With PBEsol ΔSCF on r²SCAN+rVV10 geometries, we obtain for a Hf atom (in C6H17HfN2; bonded to H and 2 N, and to 2 O of the surface) of the adsorbed product of the step O-Hf(NEtMe)3* + H2 → O-HfH(NEtMe)2* + HNEtMe (earlier: Hf(NEtMe)4 binds at O-H and loses NEtMe as HNEtMe) on α-cristobalite SiO2(101) with 4.9 single silanols per nm² (coverage 0.61 per nm²) (remark: not checked against measurements; the product may have lower forms; less sure for a transition metal in a compound) a chemical shift of the Hf 4f7/2 binding energy relative to hafnium bonded to 4 nitrogen atoms in gaseous tetrakis(ethylmethylamido)hafnium of 0.80 eV.
With r²SCAN+rVV10//rev-vdW-DF2, we obtain for the reaction CH3CCH* → CH3CC* + H* on Si-terminated Mo5Si3(110) (remark: not checked against measurements) a ΔrE for separately adsorbed species of 0.38 eV.
Calculations on gaseous MoOCl(NEtMe) (name: chloro(ethylmethylamido)oxomolybdenum) with PBE0-D3(BJ)//ωB97X-D3(BJ) (remark: not checked against measurements; a ground state's spin is unsure) yield an ionisation energy (vertical) of 7.70 eV, an adiabatic ionization energy (AIE) of 7.30 eV, a vertical first electron affinity of 1.02 eV and an adiabatic electron affinity (AEA) of 1.18 eV.
With optB88-vdW//rev-vdW-DF2, we obtain for SiH2* → SiH* + H* on Ir(211) (remark: not checked against measurements) a ΔrE for separately adsorbed species of -1.54 eV.
Calculations on a freestanding (0001)-oriented α-Al2O3 (corundum structure, R-3c) film 8 cation layers thick (Miller indices referred to a 4.8 × 4.8 × 13.0 Å cell, 1 NH3 adsorbed per 20 Å² surface cell on each side) with PBEsol on r²SCAN+rVV10 geometries (remark: not checked against measurements; sensitive to the arrangement of H) yield an abs. face-to-face vacuum-level offset of 0.00 eV.
Calculations on a free film of α-PbO2-type (Pbcn) TiO2 (bare, from bulk and surface energies alone) with r²SCAN+rVV10 (remark: this method missed its lab check; probably wrong, as the bulk phases come out in the wrong order) yield a thickness above which it is more stable than the rutile (P42/mnm) phase (at that phase's density) of 7.6 nm.
Calculations on Ti(OiPr)4 adsorbed on amorphous HfO2 with 6.7 OH per nm² (undissociated, 0.42 molecules/nm²) with rev-vdW-DF2//r²SCAN+rVV10 (remark: not checked against measurements; one small patch, and a learned potential made the glass) yield an adsorption energy E_ads (negative = exothermic) of -1.99 eV.
Calculations on the reaction cyclo[C(CH2CH3)CH2CH2CHCH]* → EtCpH* + H* on Ru/Si-terminated CsCl-type RuSi(110) (EtCpH: 1-ethylcyclopentadiene) with rev-vdW-DF2 yield a length of the breaking C-H bond in the transition state of 1.77 Å, an imaginary frequency of the transition state (magnitude, rigid slab) of 315 1/cm, a net atomic Bader charges summed over the adsorbate in the transition state of -0.36 e and a zero-point energy contribution to the forward activation barrier of -0.13 eV.
With harmonic transition-state theory on r²SCAN+rVV10//rev-vdW-DF2, we obtain for the conversion of adsorbed NH2 and adsorbed oxygen into adsorbed NH and adsorbed OH on Ru(10-11) (remark: the same calculation in rev-vdW-DF2 missed its lab check on barriers; the barrier may be too low, as DFT didn't follow the whole path) a log10 of the forward rate coefficient in s⁻¹ per surface site at 200 °C, for unit coverages of the reactants of 3.9, a log10 of the forward rate coefficient in s⁻¹ per surface site at 300 °C, for unit coverages of the reactants of 5.4, a log10 of the forward rate coefficient in s⁻¹ per surface site at 400 °C, for unit coverages of the reactants of 6.5 and a 300 °C reverse rate constant per site at unit coverages, log10(k/s⁻¹) of 3.7.
With r²SCAN+rVV10, we obtain for one He atom in amorphous AlN (at one cell's bottleneck, in a ring of 4 Al and 4 N atoms, centred 1.82 Å from the nearest atom of the undisturbed glass, closest contact He to Al 1.96 Å) (remark: not checked against measurements; a learned potential made the glass) an activation energy for permeation, from the gas phase to the top of the easiest path through the glass of 2.44 eV, an overall diffusion barrier along the optimal minimum-energy path (MEP) through the glass, referenced to the lowest-energy site of 1.78 eV and a zero-point energy correction to the permeation barrier of 0.09 eV.
With ωB97M(2)//PBE0-D3(BJ), we obtain for the gas-phase reaction WO2Br2 + NH3 → WO2Br(NH2) + HBr (remark: not checked against measurements; the barrier from the reactants' complex may be much higher) a ΔH‡ (298 K), one step, relative to separated reactants of 71.6 kJ mol⁻¹.
With harmonic transition-state theory on optB88-vdW//rev-vdW-DF2, we obtain for SiClF2(a) → SiF2(a) + Cl(a) on CoSi(100)-Co/Si (remark: the same calculation in rev-vdW-DF2 missed its lab check on barriers) a log10(kf/s⁻¹) at 200 °C of 11.4, a log10(kf/s⁻¹) at 300 °C of 11.7, a log10(kf/s⁻¹) at 400 °C of 11.9 and a 300 °C reverse rate constant per site at unit coverages, log10(k/s⁻¹) of 12.8.
Calculations on the reaction O-H* + HfCl4 → O-HfCl3* + HCl at a full inhibitor layer of butanethiol (bound by BuSH + OH* → C4H9S* + H2O; 5.2 per nm²), less one molecule per cell, on non-crystalline InGaZnO4 with 6.9 surface OH groups per square nanometer (1.16 nm² periodic slab model) with HSE06-D3(BJ)//r²SCAN+rVV10 (remark: not checked against measurements; one patch of a glass that a learned potential made; the separated products may be too high; the slab has a lower form) yield a ΔE, separated reactants → separated products of -0.42 eV.
With CCSD(T)//PBE0-D3(BJ), we obtain for the gas-phase reaction AlHF2 → AlF + HF (remark: the same calculation in ωB97M-V missed its lab check on main-group barriers) an enthalpy of activation at 298 K for a single step of 317.0 kJ mol⁻¹.
With r²SCAN ΔSCF on r²SCAN+rVV10 geometries, we obtain for a surface Mo atom (bonded to O and 10 Mo, and to N of the adsorbate; 1.1 Å below the adsorbate-free surface's top heavy atom; one of 2 alike) beside intact adsorbed Zr(NMe2)4 on (110) surface of molybdenum with a 2×1 superstructure of oxygen in threefold hollows at half-monolayer coverage (surface coverage 0.89 nm⁻²) (remark: its lab check passed, but had no case like this; partly dissociated, with a bond stretched by over 18%) a Mo 3d5/2 core-level binding energy relative to EF (calibrated against one experimental peak) of 228.19 eV, a Mo 3d5/2 core-level shift with respect to the substrate line of 0.29 eV, a Mo 3d5/2 BE shift from the substrate line (initial-state part only) of 0.41 eV and a final-state contribution to the Mo 3d5/2 core-level shift relative to the substrate peak of -0.12 eV.
With DD-RSH-CAM, we obtain for the W_Ge defect in zinc-blende GeSi an emission bandwidth at room temperature for hole capture by a center of charge -1 of 0.21 eV.